First-principles data

Task: estimate the r2SCAN meta-GGA result for ScFePt6 (space group P4/mmm).
Answer: Sc-3d N(EF) per eV per Sc atom 0.20, Fe-3d N(EF) per eV per Fe atom 0.35 and Pt-5d N(EF) per eV per Pt atom 0.65

Q: What does r2SCAN shifted to the HSE06 gap give for Dy2ReO5 (space group I4/m) (remark: 4f levels left out)?
A: The calculated excess of the optical onset over the energy gap is 0.09 eV, the direct-transition absorption onset at α = 10 × 10⁴ cm⁻¹ is 3.75 eV, the absorption coefficient at 589 nm from direct transitions is 1.7 per μm and the ideal solar cell efficiency η (thickness L = 0.5 μm, direct absorption) is 18.4 %.

Q: What does r2SCAN meta-GGA give for TbCd3 (space group P6_3/mmc)?
A: The distance between nearest cadmium atoms is 3.07 Å and the NN Tb–Cd separation is 3.15 Å.

Task: estimate the r2SCAN meta-GGA result for gadolinium titanate (space group Cmc2_1).
Answer: magnetization M 0.64 μ_B/atom

Q: What does HSE06 hybrid DFT give for Zn2Sn3O8 (space group C2/m)?
A: The calculated band gap is 3.28 eV.

Q: What does r2SCAN+rVV10 give for Al4SnSe7 (space group Pc)?
A: The calculated band gap is 2.81 eV.

Task: estimate the r2SCAN+rVV10 result for Te (space group R-3).
Answer: electron effective mass 0.20 mₑ
In experiments on Te (P3121), the electron mass is 0.08 m_e.

Q: What does r2SCAN meta-GGA give for CoNi2Zn (space group P4/mmm)?
A: The volume per atom is 11.1 Å3/atom.

Task: estimate the r2SCAN meta-GGA result for Mg2Rh3Al5 (space group C2/c).
Answer: imaginary part of the interband dielectric function at 3 eV 13 and imaginary part of the interband dielectric function at 5 eV 8.3

Q: What does r2SCAN+rVV10 give for FeVSe4 (space group P2_1/m)?
A: The calculated band gap is 0.00 eV.

Task: estimate the r2SCAN meta-GGA result for DyMn12 (space group I-4m2).
Answer: ρ × λ (worst axis) 135 ×10⁻¹⁶ Ω m²

Q: What does HSE06 hybrid DFT give for CsKLiH3 (space group P21/m)?
A: The calculated band gap is 3.90 eV.